Simulation summary

| Crystal | Space group | Case | Method | CBM depth below vacuum [eV] | observed |
|---|---|---|---|---|---|
| 6H-ZnS | No. 186 | (10-10) slab, 7.8 Å film | PBE | 4.2 | ZnS (cubic, F-43m): electron affinity 3.9 eV (298 K) |
| TiSiO4 | No. 4 | (001) slab, 4.8 Å film | PBEsol | 5.3 | - |
| InTe | No. 187 | nanosheet, 1 layer | HSE06@PBE | 3.6 | - |
| Bi2Te3 | No. 166 | nanosheet, 3 layers | r2SCAN+D3(BJ) | 4.4 | Bi2Te3 (R-3m): electron affinity 5.2 eV |